DFT results

According to r²SCAN+D3(BJ), TaPt2Se5Te in Cm has a mean separation ⟨d⟩ between selenium and its 3 closest neighbors of 2.572 Å.
At the r²SCAN+SOC level, a tellurium-for-selenium substitution in Ni3Bi2Se2 (nickel bismuth selenide) in I2_13 (1-in-8 replacement) shows a DOS near EF (about ±0.4 eV) of 0.413 states/eV per atom.
According to PBEsol+U, the (11-20) surface of UBi2O6 in P-3m1 (7.7 Å film) has an E_vac − E_VBM of 5.31 eV.
At the r2SCAN level, Ga4Al2N3P3 in R3 shows a calculated band gap Eg of 0.00 eV.